Simulation summary

InNaO (P4/mmm) (+2.25% biaxial strain in the (110) plane) was studied in r2SCAN+rVV10, where its electronic DOS in a window of about ±0.2 eV centered on the Fermi energy equals 0.201 states/eV per atom.